formula  system  theory  remark  TS bond length of the reacting Ru–N pair [Å]  TS bond length of the reacting Ru–C pair [Å]
clean (0001) facet of Ru  reaction [C6H17N2Si]* + RuCpEt(CO)2 → [C6H17N2Si]Ru(C5H5)Et(CO)* + CO (RuCpEt(CO)2 = dicarbonyl(cyclopentadienyl)(ethyl)ruthenium) at a full inhibitor layer of bis(dimethylamino)dimethylsilane (bound by SiMe2(NMe2)2 → SiC6H17N2* + ½ H2; 1.9 per nm²), slab cell with a surface area of 1.57 nm²  r2SCAN+rVV10  an unconfirmed saddle  2.83  2.61
a-Si3N4 with 4.3 NH2/nm² and 4.3 NH/nm²  reaction Ru(tmm)(CO)3 → Ru(tmm)(CO)2* + CO (Ru(tmm)(CO)3 = tricarbonyl(trimethylenemethane)ruthenium) at a full inhibitor layer of butyltrihydroxysilane (bound by Si(nBu)(OH)3 + NH2* → SiC4H11O3* + NH3; 3.4 per nm²), less one molecule per cell,, slab cell with a surface area of 1.16 nm²  r2SCAN+rVV10  one patch of a glass that a learned potential made; the reference layer relaxed to a lower form; the slab has a lower form  2.93  2.81
a-SiO2 (4.1 OH/nm²)  reaction [C5H15N2Si]* + Ru(tmm)(CO)3 → [C5H15N2Si]Ru(tmm)(CO)2* + CO (Ru(tmm)(CO)3 = tricarbonyl(trimethylenemethane)ruthenium) at a full inhibitor layer of tris(dimethylamino)(methyl)silane (bound by SiMe(NMe2)3 + H* → SiC5H15N2* + C2H7N; 1.4 per nm²), less one molecule per cell,, slab cell with a surface area of 1.45 nm²  r2SCAN+rVV10  an unconfirmed saddle; one patch of a glass that a learned potential made; the slab has a lower form  2.97  2.66